Computed values

LiZrNbCu [Pmm2] by LDA (remark: doubtful: it includes the strain energy of another functional's geometry) => energy of formation 0.23 eV per atom
GeSi5 [Cmc21], neutral silicon-site vacancy (V_Si) (site 5 of 5), 36-site supercell, μ_Ge at the Ge-rich limit by PBE => defect formation energy 3.29 eV
MoTiSe2Te2 [P3m1] by optB88-vdW => density of states within about 0.4 eV of the Fermi level 0.374 states/eV per atom
NbAs2 [C2/m], (100) surface, 16.3 Å film by PBE => work function 4.62 eV
ordered WGe0.5Si1.5 [P2/m], substitutional antimony impurity at the germanium site (Sb_Ge), 1 in every 4 substituted by LAK => density of states within about 0.4 eV of the Fermi level 0.158 states/eV per atom
antiferrodistortive strontium titanate, (100) facet, thickness t = 11.0 Å by PBEsol => surface energy 1.09 J/m²
ordered GaSe0.75S0.25 [P3m1], neutral selenium-site vacancy (V_Se) (site 1 of 3), 32-site supercell, all Δμ = 0 relative to the elemental phases by PBE+D3(BJ) => defect formation energy 2.80 eV
CuZnSTe [R3m], (11-20) facet, thickness t = 3.8 Å by MACE-MPA-0 (machine-learned potential) => surface energy 0.25 J/m²
CoNiSi4 [R-3m] by rev-vdW-DF2 => density of states within about 0.2 eV of the Fermi level 0.182 states/eV per atom
indium monotelluride [P63/mmc] by LDA (remark: doubtful: it includes the strain energy of another functional's geometry) => energy of formation -0.27 eV per atom [observed: InTe (I4/mcm): formation enthalpy -17.2 kcal/mol (298 K)]
Co3NiSi8 [Fmmm], substitutional ruthenium impurity at the cobalt site (Ru_Co) (site 2 of 2), 1 in every 6 substituted by r2SCAN+rVV10 => density of states within about 0.4 eV of the Fermi level 0.288 states/eV per atom
Bi4AsSe4Br [C2/m] by HSE06 (remark: doubtful: the step to a band edge, which was taken from another method's bands, may not hold here) => calculated band gap 0.00 eV
CoNiSi2 [P21] by optB86b-vdW (remark: doubtful: it includes the strain energy of another functional's geometry) => energy of formation -0.52 eV per atom
yttrium scandate [P21/m], (010) facet, thickness t = 3.7 Å by r2SCAN => mean distance to the nearest neighbour 2.054 Å, distance between the film's outermost nuclei 2.254 Å, shortest distance between two atoms 1.961 Å
HgIn2 [I4/mmm], (100) facet, thickness t = 3.4 Å by PBE (remark: doubtful: it includes the strain energy of another functional's geometry) => surface energy 0.58 J/m²
3C-aluminum nitride by PET-OMat-S (machine-learned potential) => shear modulus (Hill average) 125.8 GPa, Young's modulus (Hill average) 309.1 GPa, elastic constant C11 290.1 GPa, elastic constant C12 139.9 GPa, elastic constant C44 177.6 GPa, highest zone-centre vibration of the computed cell 693.2 cm⁻¹ [observed: AlN (P63mc): shear modulus 127 GPa (typical polycrystalline ceramic, density 3.23 g/cm3); AlN (phase not stated): Young's modulus 320 GPa (298 K, sintered engineering ceramic, bending)]
ordered Hf0.5Zr0.5C [R-3m], neutral native zirconium interstitial (Zr_i), cell size N_atoms = 28 by PBEsol => density of states within about 0.4 eV of the Fermi level 0.245 states/eV per atom
TaWS3Te [P3m1], substitutional chromium impurity at the tungsten site (Cr_W), 1 in every 4 substituted by LDA (remark: doubtful) => density of states within about 0.4 eV of the Fermi level 0.388 states/eV per atom
SnGe4Se2Te3 [Cm], (010) surface, 8.2 Å film by PBEsol => surface energy 0.32 J/m²
TaWMo [Fmm2] by LDA => energy of formation -0.09 eV per atom
YFe2Si2 [I4/mmm], (100) facet, thickness t = 7.8 Å by PBE (remark: doubtful) => density of states within about 0.2 eV of the Fermi level 1.211 states/eV per atom
2H-silver aluminate by MACE-MPA-0 (machine-learned potential) => energy of formation -2.09 eV per atom
1T'-tantalum ditelluride, neutral oxygen in an interstitial position (O_i), cell size N_atoms = 27 by PBE+D3(BJ) => density of states within about 0.4 eV of the Fermi level 0.381 states/eV per atom
Zr2CO [R-3m], neutral zirconium-site vacancy (V_Zr), 28-site supercell, all Δμ = 0 relative to the elemental phases by PBE (remark: doubtful: it includes the strain energy of another functional's geometry) => defect formation energy 2.88 eV